First-principles data

| compound | space group | case | experimental value | method | remark | result |
|---|---|---|---|---|---|---|
| Ta3In | P6_3/mmc, no. 194 | - | - | DFT (r2SCAN) | - | DOS near EF (about ±0.2 eV) 1.216 states/eV per atom |
| ScNiCoIn | F-43m, no. 216 | - | - | rev-vdW-DF2+SOC | - | DOS near EF (about ±0.2 eV) 0.635 states/eV per atom; largest on-site spin moment 0.749 μB; maximum absolute m_orb over all atomic sites 0.055 μB |
| MoNi2 | P6/mmm, no. 191 | - | - | hybrid DFT (HSE06) | - | DOS near EF (about ±0.2 eV) 0.577 states/eV per atom; average band velocity magnitude at EF 6.006 10⁵ m/s; GH 98.46 GPa; polycrystalline Young's modulus (Hill) 262.6 GPa; elastic stiffness constant C11 428.4 GPa; elastic stiffness constant C12 218.5 GPa |
| ZrRuSe | F-43m | on the lattice of ZrRuTe | - | SCAN | - | DOS near EF (about ±0.2 eV) 0.231 states/eV per atom; average band velocity magnitude at EF 2.340 10⁵ m/s |
| BaCu2Sb2 | P4/nmm, no. 129 | - | - | DFT (r2SCAN) | - | DOS near EF (about ±0.2 eV) 0.342 states/eV per atom |
| BaPdP | P-6m2, no. 187 | - | - | r²SCAN+rVV10 | - | DOS near EF (about ±0.2 eV) 0.493 states/eV per atom; average band velocity magnitude at EF 5.305 10⁵ m/s |
| TiFeCoIn | F-43m, no. 216 | - | - | DFT (r2SCAN) | - | DOS near EF (about ±0.2 eV) 0.252 states/eV per atom; average band velocity magnitude at EF 1.825 10⁵ m/s; GH 105.1 GPa; polycrystalline Young's modulus (Hill) 265.4 GPa; elastic stiffness constant C11 317.1 GPa; elastic stiffness constant C12 121.6 GPa |
| ZrNbMoRu | F-43m | - | - | SCAN | - | DOS near EF (about ±0.2 eV) 0.783 states/eV per atom; average band velocity magnitude at EF 4.363 10⁵ m/s |
| Ta2WRu | Fm-3m, no. 225 | - | - | DFT-LDA | doubtful | DOS near EF (about ±0.2 eV) 0.472 states/eV per atom; average band velocity magnitude at EF 3.330 10⁵ m/s |
| hexagonal Mn3Ge | P63/mmc | +2.4% biaxial strain in the (0001) plane, other dimensions held | unstrained Mn3Ge (hexagonal, P63/mmc): ordered moment 2 μB (for Mn, neutron diffraction) | LDA (VWN) | - | DOS near EF (about ±0.2 eV) 0.997 states/eV per atom; DOS spin polarization near EF -18.06 %; largest on-site spin moment 2.997 μB |
| VSn2S6 | R-3 | on the lattice of ZrSn2S6 | - | DFT-LDA | - | DOS near EF (about ±0.2 eV) 0.462 states/eV per atom |
| LuCoPO | P4/nmm, no. 129 | +1.5% biaxial (001) strain at constant perpendicular cell length | - | rMS-RPBEl | - | DOS near EF (about ±0.2 eV) 0.216 states/eV per atom; DOS spin polarization near EF 33.33 %; largest on-site spin moment 0.539 μB |
| BAl4AsSb4 | R3m | - | - | DFT (r2SCAN) | - | DOS near EF (about ±0.2 eV) 0.057 states/eV per atom |
| rhombohedral Sb | R-3m | +0.5% biaxial strain in the (11-20) plane | - | r²SCAN+D3(BJ)-ATM | doubtful: the k-mesh, or the interpolation on it, may be too coarse | DOS near EF (about ±0.2 eV) 0.052 states/eV per atom |
| BaMgZn | P4/nmm | - | - | hybrid DFT (HSE06) | doubtful: the average over energy may be far from the value at the Fermi level itself, and can even change the other way | DOS near EF (about ±0.2 eV) 0.593 states/eV per atom |
| ZrPd6Sb | P4/mmm | - | - | hybrid DFT (HSE06) | - | DOS near EF (about ±0.2 eV) 0.377 states/eV per atom |